Computed values

Calculations on rhombohedral Al4C3 in R-3m with DFT (PBEsol) yield a c33 of 374.6 GPa, a c44 of 105.0 GPa, a νH of 0.218, a speed of sound (longitudinal, polycrystalline) of 10.35 km/s, a polycrystalline transverse sound velocity of 6.215 km/s and an elastic Debye temperature θD of 907.2 K.